Calculated properties

beta-cristobalite SiO₂ (I4̄2d), -1% [110] uniaxial strain
functional: optB88-vdW
calculated band gap: 6.1 eV
experimental value: unstrained SiO2 (amorphous): band gap = 8.9 eV (approximate)

H6 Mn1 Na3 (R3̄), (112̄0) plane strained biaxially by -3.6%
functional: AM05
magnetic moment: 0.2 μB per atom